L12 PtNi3 [Pm-3m], -1% biaxial strain in the (110) plane; DFT-PBEsol; volume 11.5 A^3/atom
CdGa4Sb4Se [R3m]; DFT (LDA); volume 27.8 A^3/atom
In3BN4 [P-43m], at a pressure of 3 GPa; DFT-PBEsol; volume 12.2 A^3/atom
Cu2AgAlS4 [I-42m]; DFT-PBEsol; volume 18.7 A^3/atom